Computed values

RPBE run on theta-copper dialuminide (remark: not checked against measurements) finished: total EPC strength λ = 0.421, transport electron-phonon coupling constant λtr along a = 0.380, transport electron-phonon coupling strength λtr for current along c = 0.417, logarithmic average phonon frequency ω_log = 19.9 meV